DFT results

BBa₂ClN₂ (R3̄m) by r²SCAN -> distance to the next valence band 0.01 eV
CsTlBe2F8 (C2/m) by r²SCAN -> distance to the next valence band 0.00 eV